DFT results

compound, system, method, remark, result
[TaO(C2H4NO2)2(OH)(H2O)] = [TaO(C2H4NO2)2(OH)2]⁻ + H⁺ in aqueous solution, "ligand, in any protonation state: glycinate", ωB97M-V/SMD//B3LYP-D4 with no outer waters and a literature proton hydration energy, this method missed its lab check; the method's mean absolute error on like measurements is 4.1 log units, pKa value at 25 °C 6.7; ΔG° of reaction at 25 °C 38.4 kJ mol⁻¹
"(0001) surface of fluorinated α-Al2O3, 15.3 F atoms/nm²", "reaction Al* + 3 F* + 2 CF3COOH(g) → Al vacancy + AlF(CF3COO)2(g) + 2 HF(g) at a top Al atom (originally bonded to 3 O and 3 F), 1.37 nm² slab cell", ωB97M-V//r²SCAN+rVV10, r2SCAN+rVV10 missed its lab check on which materials etch, ΔE_rxn per atom removed (overall reaction) 4.61 eV
clean 4H-SiC(11-20) surface, "C atom (bonded to 2 H, O and C) of intact adsorbed EtOH, at a coverage of 0.93/nm²", r²SCAN on r²SCAN+rVV10 geometries, "at best metastable, as a reacted form is lower; less sure, as electrons probably drifted into a level that the hole pulls down", "final-state Bader charge of C, including the core-hole charge -0.60 e; increase in the adsorbate's Bader electron population with the core hole (an overestimate of the charge transfer) 0.21"
single niobium adatom on a bare RuAl(110) surface, -, rev-vdW-DF2, the same calculation in r2SCAN+rVV10 missed its lab check on metal adatoms, Eb of the adatom relative to the free atom (negative = bound) -6.871 eV
amorphous InGaZnO4 (cooled at 3 K/ps), "Ga atom (bonded to 4 O at 1.82 to 1.86 Å) (the highest in coupling of 3 such), defect-free, quenched sample 6", r²SCAN, "such values missed their lab check; a learned potential made the glass; the sign means little, as η is near 1", ⁷¹Ga NMR quadrupolar coupling parameter C_Q 7.1 MHz; electric field gradient asymmetry parameter 0.92
regular O atom (as a self-trapping site) near the interface of SiO2 on the polar faces of 4H-SiC (model 3), "a-SiO2, 1.1 Å from interface 1 with the Si-terminated (0001) face of 4H-SiC, 2-Si-bonded site", r²SCAN, one site in one model; shallow levels aren't counted, stable charge state across the 4H-SiC band gap 0.00 e
reaction Hf(N(CH3)2)CpN* → Hf(N(CH3)2)(Cp)* + N* on Hf/N-terminated HfN(100), -, rev-vdW-DF2, this method missed its lab check, forward activation barrier from the adsorbed reactant 2.65 eV
the reaction Si3H8* → SiH3SiH2SiH2* + H* on Si-terminated C54-TiSi2(111) precovered with 3.7 N(CH3)2 per nm², 1.36 nm² cell, harmonic transition-state theory on RPBE//rev-vdW-DF2, "the layer rearranges into a higher form than its reference, and a lower one may exist; an adsorbed state may be short-lived; the surface itself rearranges", "300 °C reverse rate constant per site at unit coverages, log10(k/s⁻¹) 2.7"